Computed values

rev-vdW-DF2 gives the band of the C-H stretch of CH bonded to two C and Ru (5 modes per cell) at the reacting site before the step O-Ru(C5H5)* + H2O + H2O → O-Ru(OH)* + CpH + H2O (earlier: RuCp2 binds at O-H and loses Cp as CpH) on α-cristobalite SiO₂(101) surface with 4.9 single silanol groups per nm² (cell area 1.6 nm²) (remark: such values missed their lab check in r2SCAN+rVV10) a harmonic band position averaged over modes with intensities as weights of 3124 cm⁻¹.